{"compound": "(101) surface of α-cristobalite SiO2 with 4.9 Q³ silanols/nm²", "system": "band of the Si-H stretch of SiH bonded to two N and O (one mode per cell) at the reacting site after the step Hf-O-H* + SiH(NMe2)3 → Hf-O-SiH(NMe2)2* + HNMe2 (earlier: HfCl4 binds at O-H and loses Cl as HCl, then H2O replaces the grafted group's Cl with OH, releasing HCl (three times)), 1.6 nm² surface cell", "method": "DFT-PBEsol", "remark": "the product may have lower forms", "d_avg of the bonds involved in the stretching mode [angstrom]": 1.495}